Simulation summary

bilayer of GaSe-type Ga2SeTe (Se-Ga-Ga-Te from the bottom) on ZrSe2 sliding from AbC AccA to AbC BaaB stacking, sites lettered from the bottom, anions in capitals, strained to a common lattice
functional: optB86b-vdW
remark: not checked against measurements; rough, as the gap is nearly or fully closed
change in electrostatic potential difference across the slab (vacuum above minus vacuum below): -31.6 mV
switchable 2D polarisation (half the magnitude of the change in vertical dipole per unit area): 0.140 pC/m